Calculated properties

K3AgCd2F9 (P-3m1) | DFT (r2SCAN) | shortest Cd–F bond length 2.18 Å | shortest Ag–F bond length 2.19 Å | shortest K–F bond length 2.98 Å
Rb3BiPu2Se6 (C2/m) | r2SCAN+rVV10 | V_zz(Bi) -8.37 ×10²¹ V/m² | quadrupole asymmetry parameter for bismuth 0.03 | magnitude of e²qQ/h at the Bi site 85.4 MHz | highest Bi NQR frequency 14.2 MHz
CaLaY2 (R-3m) | DFT (r2SCAN) | calculated band gap 0.00 eV
CaNi4In6 (I-42m) | DFT (r2SCAN) | average volume of calcium atoms by Bader partitioning 14.4 Å3 | average volume of nickel atoms by Bader partitioning 15.2 Å3 | average volume of indium atoms by Bader partitioning 22.7 Å3